Simulation summary

* osmium diselenide (Pnnm), lattice fixed to that of FeSe2: PBEsol polycrystalline shear modulus in the Voigt-Reuss-Hill approximation 105.9 GPa, VRH-averaged elastic modulus E 285.2 GPa
* Li16Ta2N8O (R-3): PBE formation energy from the elements -1.0 eV/atom
* WSTe, two-dimensional (2D) nanosheet: PBE (remark: doubtful) IP 5.2 eV
* NbN (P63mc): PBE density of states N(E) averaged over approximately EF ± 0.2 eV 0.296 states/eV per atom, average electron speed at the Fermi level 3.188 10⁵ m/s
* Zn3SeTe2 (P3m1): PBEsol conduction-band effective mass 0.09 mₑ
* Mo3CoPt2Si3 (P3m1): PET-OMat-S (machine-learned potential) mean atomic volume 16 Å3/atom
* GeS, sheet: PBE+SOC (remark: doubtful: it relaxed to a cell whose proportions differ from the given one's by over 8%) direction-averaged hole mass mh (harmonic mean) 0.371 mₑ
* wurtzite aluminum arsenide, +3% (0001) biaxial strain, out-of-plane dimension fixed: PBEsol (remark: doubtful) static dielectric constant κ 12; vs expt.: unstrained AlAs (zincblende, F-43m): static permittivity = 10.1 (298 K)
* alpha-aluminum arsenate, under biaxial strain of +1.5% in the (0001) plane: PBEsol lattice parameter a 5.126 Å, lattice parameter c 11.26 Å, volumetric mass density 3.226 g/cm3, average distance from each atom to its closest neighbor 1.707 Å, shortest Al nearest-neighbour distance 1.758 Å, maximum distance from Al to its first-shell neighbors 1.761 Å; vs expt.: unstrained AlAsO4 (P3121): a = 5.06 Å; unstrained AlAsO4 (trigonal, P3121): density = 3.36 g/cm³ (293 K, X-ray density)
* Zn2SnGeO6 (R3), +0.8% biaxial strain in the (0001) plane: rigid-ion Morse (force field) elastic strain energy 1.577 meV/atom, mean in-plane normal stress in the tension-positive convention 3.076 GPa
* SnSi5Ge6 (C2), under biaxial strain of -2% in the (010) plane: PBEsol softest optical mode frequency at q = 0 (negative if unstable) 66.94 cm⁻¹
* PbGeP2 (R3m): r2SCAN+rVV10 (remark: doubtful: it includes the strain energy of another functional's geometry) formation energy from the elements 0.1 eV/atom
* ordered Al0.5Sc0.25In0.25N (P2/m): r2SCAN mean bond length between the Al site and its 6 nearest neighbours 2.084 Å
* AuAlCl4 (C2/m): GLLB-SC direction-averaged hole mass mh (harmonic mean) 2.712 mₑ
* Ca2Sc2CAs2 (P-6m2), +1.2% uniaxial strain along [0001]: PBEsol mean lateral strain ε_lat -0.392 %
* PbBiGaTe4 (I-4m2): r2SCAN (remark: doubtful) density of states N(E) averaged over approximately EF ± 0.2 eV 0.276 states/eV per atom